According to r2SCAN+D3(BJ), gamma-gallium(II) selenide (space group R3m) has a heat of formation of -0.68 eV atom⁻¹. Experimentally, GaSe (phase not stated) has a formation enthalpy of -145 kJ/mol, or -0.7514 eV/atom (single crystal, 298.15 K, combustion and synthesis calorimetry). At the r²SCAN level, Ba2SnPbO6 (space group Fm-3m) shows a heat of formation of -2.21 eV atom⁻¹.